Simulation summary

compound  functional  remark  Rh-F distance (reacting bond in the first reactant) [Å]  Rh-F Mayer bond order (reacting bond in the first reactant)  Hirshfeld charge on the Rh in the first reactant [e]
RhCl₃F₃ + HCl → RhCl₄F₂ + HF (gas-phase protonolysis)  ωB97X-D3(BJ)  a ground state's spin is unsure; a species has a lower, rearranged form  1.86  0.82  0.69